Q: What does r2SCAN+U give for In2CrPuO8 (Cmmm)?
A: The nearest neighbours (Cr–O) is 1.86 Å, the nearest neighbours (Pu–O) is 2.03 Å and the nearest neighbours (In–O) is 2.13 Å.